1T-SnSe2, shear strain of +3% between the [11-20] and [1-100] directions by HSE06+D3 => average nearest-neighbour interatomic distance 2.678 Å, shortest center-to-vertex distance in the Sn coordination polyhedron 2.678 Å, largest Sn–ligand distance in the first coordination shell 2.721 Å
CdSr2O3 (Imm2) by AM05 => lowest optical-branch frequency at the BZ center (negative for an imaginary mode) 65.94 cm-1
Li2Ti (P6/mmm) by HSE06 hybrid DFT => bulk modulus B0 38 GPa
Ba2N2Cl (C2/c) by DFT (PBEsol) => bulk modulus B0 43 GPa
Mo6B3C (Amm2), (001) biaxial strain, ε = -1.5% by HSE06 hybrid DFT => mean atomic volume 10.9 Å³ per atom
Li2Pt3 (P-3m1) by HSE06 hybrid DFT => enthalpy of formation -0.56 eV atom⁻¹
FeSi-type RuSi, (111) biaxial strain, ε = -3% by DFT-LDA => mean atomic volume 12.2 Å³ per atom
ZrMg2O4 (C2/m) by DFT (PBEsol) (remark: without LO-TO splitting) => highest optical phonon frequency at Γ 709 cm-1